Simulation summary

formula, space group, functional, remark, formation energy referenced to the C2/m phases of MgB2F8 and MgAl2F8 [meV atom⁻¹]
AlMgBF8, "Cm, No. 8", HSE06+D3(BJ), doubtful, 10.14